Computed values

OH-terminated α-cristobalite SiO₂(101) bearing 4.9 single Si–OH groups per square nanometer, Al atom (in CH3Al; bonded to C, and to 2 O of the surface) of the adsorbed product of the step O-AlMe2* + H → O-AlMe* + CH4 (earlier: AlMe3 monomer binds at O-H and loses Me as CH4), coverage 0.61 per nm²
functional: r²SCAN+rVV10
remark: the product may have lower forms
d(Al–C): 1.97 Å
shortest Al–O bond length to the surface: 1.75 Å
longest adsorbate–surface Al–O bond: 2.03 Å
height along the surface normal, measured from the adsorbate-free slab's topmost heavy atom: 0.9 Å